DFT results

crystal	space group	system	theory	remark	electron affinity (EA) [eV]
BiSrNa	-	slab cut parallel to the (10-10) plane, about 7 Å thick (on the ordered crystal's own axes)	GGA-PBEsol	-	3.0
SnZrS3Se	Pmn21, #31	2D sheet, 2 layers	rMS-RPBEl	doubtful	5.9
RbTlAu2I4	I222	(010) surface, 12.8 Å film	r²SCAN+rVV10	-	3.2
ScSb5Se6Te3	-	2D sheet	r²SCAN+rVV10	doubtful	3.8
In5P4Sb	-	slab cut parallel to the (010) plane, about 11 Å thick ({110} on the underlying cubic axes)	LDA	-	4.5
SnAu2Ba2	Immm, #71	(1 0 0)-oriented surface, 4.8 Å film	HSEsol	-	2.3
MnTiO4	P2/c, #13	(0 0 1)-oriented surface, 7.3 Å film	HSE	not the ground state	5.7
AuAgCa2As2	P-6m2, #187	(11-20)-oriented surface, 8.8 Å film	GGA-PBEsol	-	3.7
VLiRb2S4	Fddd, #70	(0 1 0)-oriented surface, 16.3 Å film	LDA	-	4.0
SnGe4Se2Te3	R3m	(11-20) surface, 8.3 Å film	GGA-PBEsol	-	4.1
CuMgAs	P3m1, #156	(11-20)-oriented surface, 8.2 Å film	r²SCAN+D3(BJ)	-	3.8
Ga3N2P	Cmc21, #36	(0 1 0)-oriented surface, 8.8 Å film	r²SCAN	-	3.7